DFT results

gas-phase reaction SbH3 → SbH2 + H by PBE0-D3(BJ) => initial-state Sb-H bond length for the ligand that is lost 1.708 Å, summed Wiberg-Mayer bond order to the departing ligand 0.99, compliance-based force constant of the bond that breaks 228 N/m, Bader charge of the leaving ligand in the reactant -0.32 e, vertical electronic dissociation energy (unrelaxed fragments) 285 kJ mol⁻¹